- LuPO4 (P6222): PBE average electron effective mass 0.53 m₀
- Sn2SiGeO8 (Immm), under biaxial strain of +3% in the (001) plane, other dimensions fixed: r2SCAN average electron effective mass 0.18 m₀
- Pb3HfTi2O9 (Cmmm): PBEsol average electron effective mass 0.71 m₀
- demicheleite-(I) (BiSI) (Pnma): PBEsol+D3 average electron effective mass 0.27 m₀